First-principles data

monoclinic hafnium(IV) oxide, N on the O site, O site surrounded by 3 Hf atoms averaging 2.08 Å away, m_tot(q = +3) = 0 μB, m_tot(q = +2) = 1 μB, q = +3 not in its ground-state configuration by HSE06 (remark: one charge is never the lowest (negative U); a lower electronic state was found; such values missed their lab check) => structural relaxation energy of the q = +3 state from the atomic positions of the q = +2 state 1.20 eV, S_HR in charge state +3, from the geometry of charge state +2 33, effective phonon frequency ħΩ for charge state +3 in the +3/+2 configuration coordinate diagram 31 meV, structural relaxation energy of the q = +2 state from the atomic positions of the q = +3 state 1.48 eV, S_HR in charge state +2, from the geometry of charge state +3 38, effective phonon frequency ħΩ for charge state +2 in the +3/+2 configuration coordinate diagram 35 meV
β-Si3N4 in P63/m, Fe on Si's site, net spin 5 μB at charge -1 and 4 μB at charge -2 by r2SCAN (remark: such values missed their lab check) => structural relaxation energy of the q = -1 state from the atomic positions of the q = -2 state 0.56 eV, S_HR in charge state -1, from the geometry of charge state -2 6.5, effective phonon frequency ħΩ for charge state -1 in the -1/-2 configuration coordinate diagram 73 meV, structural relaxation energy of the q = -2 state from the atomic positions of the q = -1 state 0.54 eV, S_HR in charge state -2, from the geometry of charge state -1 6.4, effective phonon frequency ħΩ for charge state -2 in the -1/-2 configuration coordinate diagram 70 meV